DFT-PBEsol predicts that AgCu2BiSe4 (I-42m, tetragonal) (remark: without LO-TO splitting) has a maximum zone-center phonon frequency (no LO-TO splitting) of 206 cm-1. DFT-r2SCAN gives In4Cd3 (R-3m, rhombohedral) (at 1.5 GPa) a mean atomic volume of 24.3 Å3/atom.